[PBEsol] rhombohedral Pt3In [R-3m]: average DOS within approximately ±0.4 eV of the Fermi level = 0.674 states/eV per atom
[rVV10] Ga2Se2Te [R-3m]: average DOS within approximately ±0.2 eV of the Fermi level = 0.327 states/eV per atom, G_VRH = 11.62 GPa, Hill-averaged Young's modulus = 31.67 GPa, C11 = 89.78 GPa, C12 = 40.15 GPa, C13 = 21.55 GPa
[PET-OMat-S (machine-learned potential)] Zn6S4SeTe [P3m1]: C44 = 24.81 GPa, Hill-averaged Poisson ratio = 0.292, polycrystalline longitudinal elastic wave velocity vl = 4.639 km/s, polycrystalline transverse sound velocity = 2.513 km/s, Debye temperature derived from elastic moduli = 297.1 K
[PBEsol on HSE06 bands with spin–orbit coupling] tetragonal ordered AlP0.5As0.5 [P-4m2]: μh,ab (300 K) = 177.9 cm²/Vs, hole mobility along the c axis at room temperature = 130.5 cm²/Vs, 300 K average hole mobility in the plane of the applied strain = 154.2 cm²/Vs, hole mobility μ⊥ at room temperature (perpendicular to the strain plane) = 177.9 cm²/Vs
[r²SCAN] tetragonal HfTaIr4Zn2 [P4/mmm]: average volume per atom = 15 Å³ per atom
[AM05] tetragonal GaMoO4F [P4/nmm]: theoretical energy gap = 3.1 eV
[PBEsol] monoclinic Lu2B2O4SeS [Cm]: G_VRH = 20.21 GPa, Hill-averaged Young's modulus = 54.59 GPa, Hill-averaged Poisson ratio = 0.351, polycrystalline longitudinal elastic wave velocity vl = 4.138 km/s, polycrystalline transverse sound velocity = 1.985 km/s
[SCAN] post-perovskite MgGeO3 [Cmcm], -1% biaxial strain in the (010) plane: total energy per atom referenced to zero strain = 3.291 meV atom⁻¹, average of the two in-plane principal stresses (tension taken as positive) = -5.237 GPa
[HSE12s+SOC] orthorhombic TaWTi2C4 [Pmm2]: average DOS within approximately ±0.2 eV of the Fermi level = 0.474 states/eV per atom
[r2SCAN+D3(BJ)] trigonal Ge2Sn3S7Se3 [P3m1]: C13 = 11.60 GPa, C33 = 29.20 GPa, C44 = 9.25 GPa, Hill-averaged Poisson ratio = 0.246
[rVV10] rhombohedral Sc2GeS4 [R-3m] (remark: without LO-TO splitting): highest-frequency Γ mode without LO–TO splitting = 347 cm⁻¹
[HSE06] monoclinic KNaIn2I2Br2 [P2/m]: theoretical energy gap = 3.2 eV
[PET-OMAD-S (machine-learned potential)] hexagonal Pt3Pd3GeSi2 [P-62m]: G_VRH = 43.61 GPa, Hill-averaged Young's modulus = 121.9 GPa, C11 = 264.0 GPa, C12 = 191.3 GPa, C13 = 176.3 GPa, C33 = 201.1 GPa
[HSEsol] hexagonal ScPt2Ga [P63/mmc]: average DOS within approximately ±0.2 eV of the Fermi level = 0.507 states/eV per atom
[PBEsol] tetragonal BaLa2ZnS5 [I4/mcm]: static relative permittivity = 21
[r²SCAN] tetragonal MgIn2GeN4 [I-42m], ε_biax = -0.5% in the (100) plane: average volume per atom = 14 Å³ per atom